Computed values

Calculations on the aqueous cleavage of the Hf-O bond of Hf(OSiH3)2(OH)-OSiH3 (a cluster model of a silicate of Hf) by HF2⁻ (3 further explicit waters, etchant at 1 mol/L, a path on which the metal first binds the new group) with r2SCAN-D4/SMD//B3LYP-D4 (remark: this method missed its lab check; includes the metal's uptake of water; the metal may hold too few waters; forms with a further bridge, which can be much lower, were left out) yield a Gibbs energy of the reactant complex relative to the separated reactants (25 °C) of -55.4 kJ/mol, a Gibbs energy of the first transition state relative to the separated reactants (Hf-F forms, 25 °C) of -11.5 kJ/mol, a Gibbs energy of the first intermediate relative to the separated reactants (with the bond whole and a new group other than water on the metal, 25 °C) of -84.1 kJ/mol, a Gibbs energy of the second transition state relative to the separated reactants (Hf-F forms, 25 °C) of -50.2 kJ/mol, a Gibbs energy of the second intermediate relative to the separated reactants (with the bond whole and a new group other than water on the metal, 25 °C) of -110.3 kJ/mol and a Gibbs energy of the third transition state relative to the separated reactants (H transfer, 25 °C) of -91.8 kJ/mol.

With r2SCAN, we obtain for a Zn atom (bonded to 4 O; 3.71 Å from the defect) at an O vacancy holding one H (charge -1; as H on metal; the missing O was bonded to 3 Ga; nearest metals Ga at 1.9 Å, Ga at 2.0 Å, Ga at 2.5 Å, Ga at 2.9 Å and Zn at 3.0 Å) in amorphous Ga-Zn-O with Ga:Zn = 5:1 (remark: not checked against measurements; a learned potential made the glass; metals trap two of the electrons; includes a lasting rearrangement of the glass; without the cell's charged background, about 0.2 eV higher per unit of positive charge; with the core hole its sign may differ) an initial-state Zn 1s binding-energy shift (relative to its element's mean in the defect-free film) of -0.11 eV and an initial-state Zn 1s binding-energy shift (relative to the same atom without the defect) of -0.01 eV.

Calculations on the reaction of HF with SiF3–OSi(OH)3 (model compound for SiO2) that cleaves the Si–O linkage in aqueous solution (1 extra explicit H2O, 1 M etchant, associative mechanism) with DLPNO-CCSD(T)/CBS//B3LYP-D4 plus ωB97M-V/SMD solvation (remark: this method missed its lab check; no saddle was found, so a constrained structure stands in for it) yield a Gibbs energy of the third transition state relative to the separated reactants (Si-O breaks, 25 °C) of 36.6 kJ/mol.

Calculations on the reaction Hf(CH3)(NH3)Cp2* → Hf(CH3)(NH2)Cp2* + H* on Hf/N-terminated HfN(100) with r2SCAN+rVV10//rev-vdW-DF2 (remark: this method puts whole depositions too far uphill) yield a reaction energy (each species adsorbed separately) of -2.48 eV.

With harmonic transition-state theory on RPBE//rev-vdW-DF2, we obtain for CH2CHNH2(a) → CHCHNH2(a) + H(a) on CoSi2(110)-Co/Si a log10 of the forward rate constant in s⁻¹ (200 °C) of 2.1, a log10 of the forward rate constant in s⁻¹ (300 °C) of 4.0, a log10 of the forward rate constant in s⁻¹ (400 °C) of 5.3, a log10 of the backward rate constant in s⁻¹ (300 °C, per site at unit coverages) of 5.1 and a log10 of the reaction probability per collision from the gas (300 °C) of -9.5.

Calculations on an N atom (in H6NSi2; bonded to 2 Si, and to Hf of the surface) of reacted trisilylamine (split into H6NSi2 (on Hf) and SiH3 (on O)) on fluorinated monoclinic HfO2(001), with 7.6 bridging F per nm² (coverage 0.95 per nm²) with r2SCAN on r2SCAN+rVV10 geometries (remark: one of several forms of this termination; the surface is metastable, as it has a lower form; other products may be lower) yield a Bader charge of N (ground state) of -2.11 e, a Bader charge of N (with the core hole, counting its charge) of -1.62 e and an adsorbate's gain of Bader electrons with the core hole (which overstates the charge transfer) of 0.26.

Calculations on a fluorine–lanthanum defect pair (F_O–La_Zr) in monoclinic ZrO2 (charge +1, spin 1/2, on the O site with 3 Zr at a mean 2.09 Å, about C1 symmetry, nucleus: Zr with 7 O at 2.02 to 2.37 Å, 2.12 Å from the atom with the most spin) with PBEsol on HSE06 geometries (remark: a lower, rearranged state exists; the isotropic part is numerically unsure by about 3 MHz; the isotropic part lacks core polarization) yield an isotropic ⁹¹Zr hyperfine coupling a of 9.74 MHz.

Calculations on the reaction CH3C(O)CHCCH2* → CH2CCHC(CH2)O* + H* on Al/Ru-terminated RuAl(110) with harmonic transition-state theory on rev-vdW-DF2 (remark: this method missed its lab check on barriers) yield a log10 of the forward rate constant in s⁻¹ (200 °C) of 8.1, a log10 of the forward rate constant in s⁻¹ (300 °C) of 8.8, a log10 of the forward rate constant in s⁻¹ (400 °C) of 9.4, a log10 of the backward rate constant in s⁻¹ (300 °C, per site at unit coverages) of 7.6 and a log10 of the reaction probability per collision from the gas (300 °C) of 0.0.

With PBEsol on r2SCAN+rVV10 geometries, we obtain for an M-phase (P21/c) Hf0.5Zr0.5O2 (-111) film with 6 layers of metal ions and vacuum on both sides (Hf and Zr in alternate planes, 2×1 cell, bare, doped with 2 La for Hf and 1 O vacancy per 88 Å² cell, dopants in the outermost cation layer) (remark: not checked against measurements) a solution energy (taking up hexagonal La2O3 and giving off monoclinic HfO2) of -0.708 eV per La and a change on doping in the vacuum-level step (face near the dopants minus far face) of -0.79 eV.

With ωB97X-D3(BJ), we obtain for the product complex for the gas-phase protonolysis reaction Ni(CH2CHCH2)2 + PH3 → Ni(CH2CHCH2)(PH2) + CH3CHCH2 (singlet spin state) a Ni-C distance (bond that the reaction breaks) of 2.04 Å, a Ni-C Mayer bond order (bond that the reaction breaks) of 1.06, a H-P distance (bond that the reaction breaks) of 3.90 Å, a H-P Mayer bond order (bond that the reaction breaks) of 0.00, a Ni-P distance (bond that the reaction forms) of 2.21 Å and a Ni-P Mayer bond order (bond that the reaction forms) of 0.86.

Calculations on the reaction O-H* + O-ZrCl3* → (O)2ZrCl2* + HCl (later ligand exchange; following O-H* + ZrCl4 → O-ZrCl3* + HCl; the grafted Zr is bonded to one O and one OH of the surface) on α-cristobalite SiO2(101) surface with a single-silanol density of 4.9 nm⁻² (1.63 nm² surface cell) with HSE06-D3(BJ)//r2SCAN+rVV10 (remark: not checked against measurements) yield a reaction energy (to the separated products) of 0.75 eV, a reaction energy (to the adsorbed products, before desorption) of 0.55 eV and a desorption energy of the gaseous product of 0.20 eV.

With r2SCAN on r2SCAN+rVV10 geometries, we obtain for the adsorbed product of the step O-TiCl3* + H2O → O-TiCl2(OH)* + HCl (earlier: TiCl4 binds at O-H and loses Cl as HCl) on OH-terminated amorphous InGaZnO4 (6.9 OH nm⁻²) (surface coverage 0.86 nm⁻²) (remark: one small patch, and a learned potential made the glass; the surface is metastable, as it has a lower form; the product may have lower forms) a shift of the vacuum level by the adsorbate (relative to the adsorbate-free surface) of 0.50 eV.

Calculations on a surface Zn atom (bonded to 3 O, and to N of the adsorbate; 1.4 Å below the adsorbate-free surface's top heavy atom; one of 2 alike) beside intact adsorbed N2H4 on hydroxylated wurtzite ZnO(0001) surface with 5.6 OH per nm² in bridge sites (surface coverage 0.92 nm⁻²) with r2SCAN on r2SCAN+rVV10 geometries (remark: the slab has an unscreened polarization field; a bond of the surface opens) yield a Bader charge of Zn (ground state) of 1.25 e and a Bader charge of Zn (with the core hole, counting its charge) of 1.83 e.

Calculations on a surface Ni atom (bonded to 4 Si, and to Cl and W of the adsorbate; 0.3 Å above the adsorbate-free surface's top heavy atom) beside reacted WCl5 (split into Cl4W (on Ni and Si) and Cl (on Si)) on bare NiSi(010), in the setting Pnma, whose b is the shortest axis (coverage 0.89 per nm²) with RPBE ΔSCF on r2SCAN+rVV10 geometries (remark: its lab check passed, but had no case like this; the thin slab distorts; the surface is metastable, as it has a lower form; other products may be lower) yield a core-level Ni 2p3/2 binding-energy shift (relative to the substrate's own line) of -0.70 eV.

With r2SCAN, we obtain for an O atom (bonded to 1 In, 1 Ga and 2 Zn; 3.01 Å from the defect) at interstitial H (charge -1; as a hydroxyl; nearest metals Ga at 2.4 Å, Ga at 2.5 Å, In at 2.6 Å, In at 2.9 Å and Ga at 3.3 Å) in a-InGaZnO (In:Ga:Zn = 3:2:1) (remark: such values missed their lab check; a learned potential made the glass; metals trap two of the electrons, and in HSE06 such forms are almost never as stable as charge +1) a quadrupole coupling C_Q of ¹⁷O of -2.33 MHz and a field-gradient asymmetry η of 0.28.

With harmonic transition-state theory on optB88-vdW//rev-vdW-DF2, we obtain for the reaction Si2H6* → 2 SiH3* on Ir(111) precovered with 2.5 Me-amd per nm² (1.61 nm² cell, Me-amd: N,N'-dimethylacetamidinate) (remark: the same calculation in rev-vdW-DF2 missed its lab check on clean surfaces' barriers; it may split as it lands; the path may rise further; only an estimate, as no saddle converged) a log10 of the forward rate constant in s⁻¹ (200 °C) of 4.2, a log10 of the forward rate constant in s⁻¹ (300 °C) of 5.4 and a log10 of the forward rate constant in s⁻¹ (400 °C) of 6.2.

Calculations on Cu incorporated on an interfacial Sc lattice site in a commensurate Al3Sc(111)/Ti(0001) heterostructure (Γ = 1/0.87 atoms/nm², 1:4 interface supercell, twisted by 0°, Ti lattice strained -1.6% and -1.6%) with r2SCAN (remark: this method missed its lab check; an idealized interface, with no sites tried inside the Ti; the conductor would break within itself first) yield a Rice-Wang change in the work of separation per solute atom (negative if embrittling) (solute on the Al3Sc fracture surface) of 0.69 eV and a change in the work of separation per area (solute on the Al3Sc fracture surface) of 0.13 J/m².

Calculations on the aqueous cleavage of the Ga-O bond of Ga(OH)2(H2O)-OGa(OH)2(H2O) (a cluster model of Ga2O3) by HCl (3 further explicit waters, etchant at 1 mol/L, its parts already together, a path on which the metal first binds the new group) with PBE0-D3(BJ)/SMD//B3LYP-D4 (remark: this method missed its lab check; includes the metal's uptake of water; the metal may hold too few waters; forms with a further bridge, which can be much lower, were left out) yield a Gibbs energy of the first transition state relative to the separated reactants (Ga-Cl forms and H transfer, 25 °C) of -21.0 kJ/mol and a Gibbs energy of the product complex relative to the separated reactants (25 °C) of -45.9 kJ/mol.

With r2SCAN+rVV10, we obtain for Eu-substituted polar orthorhombic HfO2 with Eu on 12.5% of cation sites and 3.12% of the O sites vacant to compensate it (zero pressure, one Hf28Eu4O62 SQS) a mean polar displacement of the anions from their fluorite sites of 0.244 Å.

With r2SCAN+rVV10, we obtain for the reaction Ta-N + H2 → Ta-H + H-N of one molecule with one Ta-N bond in amorphous-phase Ta3N5 (lowest value found among bonds of this type) (remark: barely checked against measurements; a learned potential made the glass; probably about 0.2 eV too low, to judge by coupled cluster on molecules; the search is unsure in glasses with a metal; the attacked bond doesn't fully break) a transition-state energy (relative to the free gas and the empty glass) of 0.71 eV.

With r2SCAN+rVV10//rev-vdW-DF2, we obtain for the reaction WCl6* → WCl5* + Cl* on Si-terminated tetragonal WSi2(112) precovered with 6.4 Cl per nm² (1.24 nm² cell) (remark: the same calculation in rev-vdW-DF2 missed its lab check on clean surfaces' barriers; the surface itself rearranges; it may split as it lands; a ligand has nearly left the adsorbed molecule; the layer has a lower arrangement that the search missed; the barrier may be too high, as the path starts above the reactants' lowest state; the layer rearranges into a higher form than its reference, and a lower one may exist; may include a further rebuilding of the surface) an activation barrier from the adsorbed reactant of 0.25 eV.

With r2SCAN+rVV10, we obtain for the band of the antisymmetric Si-O stretch of O bonded to two Si (one mode per cell) at the reacting site after the step O-H* + SiMe3(NMe2) → O-SiMe3* + HNMe2 on Si0.5Ge0.5(100), with OH on each dimer's Si and H on its Ge, on alternate sides of the row (1.2 nm² cell) (remark: not checked against measurements; one random arrangement of the alloy; the product may have lower forms) an infrared intensity (per cell, field normal to the surface) of 190 km/mol.

Calculations on the etch step *RuOCl + *Cl → RuOCl2(g) (the Ru is an adatom, and takes Cl from the terrace) on Ru(10-10) bearing 6.5 terrace Cl per nm² (0.92 nm² surface cell) with rev-vdW-DF2//r2SCAN+rVV10 (remark: not checked against measurements; its electronic state is in doubt; r2SCAN+rVV10's magnetism here may be an artefact) yield a reaction energy (to the adsorbed products, before desorption) of 0.35 eV and a reaction energy (to the adsorbed product in its lowest form found) of 0.22 eV.

With HSE06, we obtain for an O vacancy near the interface of SiO2 on the polar faces of 4H-SiC (5.0 Å into the amorphous SiO2 from interface 1, the Si face, (0001), of 4H-SiC against SiO2) (remark: one site in one model; one charge is only metastable; this method missed its lab check) a transition level above valence band of 4H-SiC (+2/0) of -0.02 eV and a transition level above valence band of 4H-SiC (+1/0) of -0.62 eV.

With r2SCAN + Landauer transport, we obtain for the CsCl-type NiAl Σ3 (111)[1-10] symmetric tilt boundary with Ta replacing Ni (segregant areal density 7.04 nm^-2) (remark: this method missed its lab check on pure metals' clean boundaries; the solute changed the boundary's structure; may not be converged) a specific resistance added to the clean boundary's of 1.17 fΩ m², a specific resistance of 1.87 fΩ m², a mean electron reflection probability of 66.9 % and a Landauer conductance per area of 0.3572 ×10¹⁵ S/m².

Calculations on an O atom (bonded to 3 Ga; 2.57 Å from the defect) at an O vacancy with two H 4.0 and 5.8 Å away (charge +2; as one H on metal and a hydroxyl; the missing O was bonded to 3 Ga; the metals nearest to the vacant site are Ga at 2.1 Å, Ga at 2.2 Å, Ga at 2.6 Å, Ga at 2.8 Å and Ga at 3.0 Å) in amorphous In-Ga-O with In:Ga = 1:5 with r2SCAN (remark: not checked against measurements; a learned potential made the glass; includes a lasting rearrangement of the glass; without the cell's charged background, about 0.2 eV higher per unit of positive charge; with the core hole its sign may differ) yield an initial-state O 1s binding-energy shift (relative to its element's mean in the defect-free film) of 0.11 eV and an initial-state O 1s binding-energy shift (relative to the same atom without the defect) of -0.48 eV.

With PBEsol + Landauer transport, we obtain for W at the Σ3 (111)[1-10] symmetric tilt grain boundary (coherent twin) in fcc Rh (substituting for Rh, 3.2 solute atoms per nm²) (remark: the same calculation in r2SCAN missed its lab check on pure metals' clean boundaries; may not be converged) a specific resistance added to the clean boundary's of 0.143 fΩ m², a specific resistance of 0.221 fΩ m², a mean electron reflection probability of 32.7 % and a Landauer conductance per area of 1.482 ×10¹⁵ S/m².

With BEEF-vdW on rev-vdW-DF2 geometries, we obtain for an ordered monolayer of the thiol C11H22S (R-SH → RS* + ½ H2, R = undec-10-enyl) on bare Au(111) (4.58 molecules per nm², 1 per cell) (remark: not checked against measurements; without the metal adatoms that real thiolates bind; without the herringbone reconstruction) a reaction energy per molecule (from the uncoated surface and the gas, negative if favourable) of -0.75 eV.

With r2SCAN, we obtain for an O atom (bonded to 1 In and 2 Ga; 3.46 Å from the defect) at an O vacancy (charge +2; the missing O was bonded to 1 In and 2 Ga; nearest metals In at 2.0 Å, Ga at 2.3 Å, Ga at 2.5 Å, Ga at 3.5 Å and Ga at 3.7 Å) in a-InGaZnO (In:Ga:Zn = 2:3:1) (remark: such values missed their lab check; a learned potential made the glass; includes a lasting rearrangement of the glass) a quadrupole coupling C_Q of ¹⁷O of 4.49 MHz and a field-gradient asymmetry η of 0.53.

Calculations on an N atom (in C9H24HfN3; bonded to 2 C and Hf; one of 3 alike) of the adsorbed product of the step O-H* + Hf(NEtMe)4 → O-Hf(NEtMe)3* + HNEtMe on surface-hydroxylated (0001) α-Al2O3 (areal density of bridging OH = 15.3 nm⁻²) (surface coverage 0.73 nm⁻²) with r2SCAN ΔSCF on r2SCAN+rVV10 geometries (remark: not checked against measurements; the product may have lower forms) yield an initial-state part of the N 1s shift (relative to N bonded to 2 C and Hf in gaseous Hf(NEtMe)4) of -0.72 eV.

With r2SCAN, we obtain for interstitial H at the Σ5 (210)[001] symmetric tilt grain boundary in diamond-cubic Si (most stable site, charge +1, one solute atom per 0.99 nm²) (remark: no finite-size charge correction) a shortest H-Si distance from the solute of 1.66 Å and a Voronoi volume of the H solute of 19.7 Å³.

With transition-state theory on r2SCAN+rVV10, we obtain for the reaction Y-O + NH3 → Y-NH2 + H-O of one molecule with one Y-O bond in amorphous-phase Y2O3 (one 2.33 Å Y–O bond selected for low product energy, attacked Y with 7 O neighbours, leaving O with 4 Y neighbours at 103°, 132° and 139° to the bond) (remark: not checked against measurements; a learned potential made the glass; other bonds change too; the search is unsure in glasses with a metal; no tunnelling or back reaction) a log10 of the rate constant in s⁻¹ (once the molecule is beside the bond, 400 °C) of 11.8 and a log10 of the rate constant in s⁻¹ (once the molecule is beside the bond, 900 °C) of 12.5.